rev-vdW-DF2 gives the reaction Rh(hfac)(CO)2* → Rh(hfac)(CO)* + CO* on Rh(111) precovered with 4.5 C2H5 per nm² (1.57 nm² cell, hfac: hexafluoroacetylacetonate) (remark: this method missed its lab check on clean surfaces' barriers) a transition-state energy relative to the adsorbed reactant of 0.10 eV, an apparent activation energy relative to the gas-phase reactant of -2.20 eV and a ΔETS relative to the clean surface (gas-phase reference for both) of 0.78 eV. optB88-vdW//rev-vdW-DF2 gives the reaction Si₃H₈* → SiH₃SiH₂* + SiH₃* on Ni/Si-terminated NiSi(111) precovered with 1.3 iPr-amd per nm² (1.54 nm² cell, iPr-amd: N,N'-diisopropylacetamidinate) (remark: the same calculation in rev-vdW-DF2 missed its lab check on clean surfaces' barriers; an adsorbed state may be short-lived; only a state on top of the layer, and a chemisorbed one may have been missed; it may split as it lands; the layer rearranges into a higher form than its reference, and a lower one may exist) a transition-state energy relative to the adsorbed reactant of 0.77 eV. r²SCAN+rVV10//rev-vdW-DF2 gives the reaction CH3CH(CH3)OH* → CH3C(CH3)OH* + H* on Ru(0001) precovered with 1.3 PhEt per nm² (1.59 nm² cell, PhEt: ethylbenzene) (remark: the same calculation in rev-vdW-DF2 missed its lab check on clean surfaces' barriers) a transition-state energy relative to the adsorbed reactant of 0.72 eV. RPBE//rev-vdW-DF2 predicts that the reaction IrCp(CO)2* → Ir(cyclo[CCHCHCHCH])(CO)2* + H* on Ir(111) precovered with 1.9 (Cp) per nm² (slab cell with a surface area of 1.61 nm²) (remark: an adsorbate's ring lies on the surface, and has nearly left its metal; the layer has a lower arrangement that the search missed) has a transition-state energy relative to the adsorbed reactant of 0.53 eV.